GGA-PBEsol run on Sc4ZrN in C2/c finished: N(E) within ~0.4 eV of E_F = 1.143 states/eV per atom